{"compound": "amorphous In-Ga-Zn oxide (In:Ga:Zn = 1:4:1)", "system": "Ga atom (bonded to 4 O; 3.52 Å from the defect) at an O vacancy (charge +2; the missing O was bonded to 1 Ga and 2 Zn; nearest metals Ga at 2.2 Å, Zn at 2.4 Å, Zn at 2.6 Å, Ga at 3.2 Å and Ga at 3.5 Å)", "method": "DFT (r2SCAN)", "remark": "not checked against measurements; a learned potential made the glass; includes a lasting rearrangement of the glass; without the cell's charged background, about 0.2 eV higher per unit of positive charge; with the core hole its sign may differ", "initial-state Ga 1s binding-energy shift (relative to its element's mean in the defect-free film) [eV]": 0.00, "initial-state Ga 1s binding-energy shift (relative to the same atom without the defect) [eV]": 0.11}
{"compound": "amorphous phase of In-Ga-Zn-O with 2:3:1 cation stoichiometry", "system": "Ga atom (bonded to 5 O; 3.62 Å from the defect) at an O vacancy holding one H (charge -1; as H on metal; the missing O was bonded to 1 In, 1 Ga and 1 Zn; nearest metals In at 1.8 Å, Zn at 2.1 Å, Ga at 2.3 Å, In at 3.2 Å and In at 3.3 Å)", "method": "DFT (r2SCAN)", "remark": "not checked against measurements; a learned potential made the glass; it may ionize in a larger cell; metals trap two of the electrons, and in HSE06 such forms are almost never as stable as charge +1; includes a lasting rearrangement of the glass; without the cell's charged background, about 0.2 eV higher per unit of positive charge; with the core hole its sign may differ", "initial-state Ga 1s binding-energy shift (relative to its element's mean in the defect-free film) [eV]": -0.29, "initial-state Ga 1s binding-energy shift (relative to the same atom without the defect) [eV]": -0.01}
{"compound": "amorphous phase of In-Ga-Zn-O with 1:3:2 cation stoichiometry", "system": "Ga atom (bonded to 5 O; 2.71 Å from the defect) at interstitial H (charge -1; as a hydroxyl; nearest metals Ga at 2.4 Å, Ga at 2.7 Å, Ga at 2.7 Å, In at 2.7 Å and In at 2.8 Å)", "method": "DFT (r2SCAN)", "remark": "not checked against measurements; a learned potential made the glass; metals trap two of the electrons, and in HSE06 such forms are almost never as stable as charge +1; without the cell's charged background, about 0.2 eV higher per unit of positive charge; with the core hole its sign may differ", "initial-state Ga 1s binding-energy shift (relative to its element's mean in the defect-free film) [eV]": 0.15, "initial-state Ga 1s binding-energy shift (relative to the same atom without the defect) [eV]": 0.15}
{"compound": "amorphous Ga-Zn oxide (Ga:Zn = 1:1)", "system": "Ga atom (bonded to 4 O; 3.85 Å from the defect) (the higher in shift of 2 such) at an O vacancy holding two H (charge +2; as one H on metal and a hydroxyl; the missing O was bonded to 2 Ga and 1 Zn; nearest metals Zn at 1.7 Å, Ga at 1.8 Å, Ga at 3.0 Å, Ga at 3.1 Å and Ga at 3.6 Å)", "method": "DFT (r2SCAN)", "remark": "not checked against measurements; a learned potential made the glass; includes a lasting rearrangement of the glass; without the cell's charged background, about 0.2 eV higher per unit of positive charge; with the core hole its sign may differ", "initial-state Ga 1s binding-energy shift (relative to its element's mean in the defect-free film) [eV]": -0.24, "initial-state Ga 1s binding-energy shift (relative to the same atom without the defect) [eV]": 0.03}
{"compound": "amorphous phase of In-Ga-Zn-O with 1:2:1 cation stoichiometry", "system": "Ga atom (bonded to 5 O; to 4 O without the defect; 3.34 Å from the defect) at an O vacancy with one H 3.3 Å away (charge -1; as H on metal; the missing O was bonded to 2 Ga and 1 Zn; the metals nearest to the vacant site are In at 1.5 Å, Ga at 1.8 Å, Zn at 2.1 Å, In at 3.2 Å and Ga at 3.3 Å)", "method": "DFT (r2SCAN)", "remark": "not checked against measurements; a learned potential made the glass; metals trap two of the electrons, and in HSE06 such forms are almost never as stable as charge +1; without the cell's charged background, about 0.2 eV higher per unit of positive charge; with the core hole its sign may differ", "initial-state Ga 1s binding-energy shift (relative to its element's mean in the defect-free film) [eV]": -0.15, "initial-state Ga 1s binding-energy shift (relative to the same atom without the defect) [eV]": -0.15}
{"compound": "amorphous phase of In-Ga-Zn-O with 3:2:1 cation stoichiometry", "system": "Ga atom (with a share of the trapped electrons; neighbours O at 1.89, 1.90 and 1.90 Å; nearest metal Zn at 2.65 Å; 2.68 Å from the defect) at interstitial H (charge -1; as a hydroxyl; nearest metals In at 2.6 Å, In at 2.6 Å, Ga at 2.7 Å, In at 2.7 Å and Ga at 3.0 Å)", "method": "DFT (r2SCAN)", "remark": "not checked against measurements; a learned potential made the glass; it may ionize in a larger cell; metals trap two of the electrons, and in HSE06 such forms are almost never as stable as charge +1; without the cell's charged background, about 0.2 eV higher per unit of positive charge; with the core hole its sign may differ", "initial-state Ga 1s binding-energy shift (relative to its element's mean in the defect-free film) [eV]": -0.03, "initial-state Ga 1s binding-energy shift (relative to the same atom without the defect) [eV]": 0.02}
{"compound": "amorphous gallium-zinc oxide (2:1 Ga:Zn)", "system": "Ga atom (bonded to 4 O; 3.20 Å from the defect) at an O vacancy holding two H (charge 0; as two H on metals; the missing O was bonded to 2 Ga and 2 Zn; nearest metals Zn at 1.7 Å, Ga at 2.0 Å, Ga at 2.2 Å, Zn at 2.4 Å and Zn at 3.5 Å)", "method": "DFT (r2SCAN)", "remark": "not checked against measurements; a learned potential made the glass; with the core hole its sign may differ", "initial-state Ga 1s binding-energy shift (relative to its element's mean in the defect-free film) [eV]": -0.20, "initial-state Ga 1s binding-energy shift (relative to the same atom without the defect) [eV]": 0.04}
{"compound": "amorphous indium-gallium oxide (1:5 In:Ga)", "system": "Ga atom (bonded to 5 O; 3.56 Å from the defect) at an O vacancy (charge +2; the missing O was bonded to 3 Ga; nearest metals Ga at 2.1 Å, Ga at 2.5 Å, Ga at 2.8 Å, Ga at 3.1 Å and Ga at 3.2 Å)", "method": "DFT (r2SCAN)", "remark": "not checked against measurements; a learned potential made the glass; without the cell's charged background, about 0.2 eV higher per unit of positive charge; with the core hole its sign may differ", "initial-state Ga 1s binding-energy shift (relative to its element's mean in the defect-free film) [eV]": -0.08, "initial-state Ga 1s binding-energy shift (relative to the same atom without the defect) [eV]": -0.07}